Computed values

Formula; Symmetry; Functional; Remark; Mixing energy relative to ScIr3B2 and ScCo3B2 in the P6/mmm structure [meV atom⁻¹]
B4Co3Ir3Sc2; Cmmm; WC; doubtful: it includes the strain energy of another functional's geometry; 7.191